DFT results

Q: What does RPBE at r2SCAN's lattice give for a F_O center in monoclinic hafnia (q = -1, 3-coordinate O site, point group C1)?
A: The average distance between the defect F atom and 2 neighboring Hf atoms is 2.201 angstrom.